Simulation summary

[MS1] rhombohedral W2VCr2N5 (R3m) (remark: doubtful): total magnetic moment per atom = 0.36 μB per atom
[revTPSS] tetragonal MgScAl6 (P4/mmm), (001)-plane biaxial strain: +0.5%: atomic volume = 17.3 Å³ per atom